## an O vacancy with added 2 H near the interface of amorphous Al2O3 on amorphous InGaZn4O7, 2.2 Å into the amorphous InGaZn4O7 from interface 1
HSE06 results
remark: one site in one model; one charge is only metastable; this method missed its lab check
(+2/+1) charge transition level above the VBM of amorphous InGaZn4O7: 4.21 eV